First-principles data

When CCCH2O* on Cu(111) is calculated with rev-vdW-DF2, the shortest C-Cu distance (adsorbate C, surface Cu) is 1.92 Å, the shortest O-Cu distance (adsorbate O, surface Cu) is 2.01 Å, the max. C-C bond length (adsorbate) is 1.46 Å, the r(C–H) within the adsorbate is 1.11 Å and the r(C–O) within the adsorbate is 1.43 Å.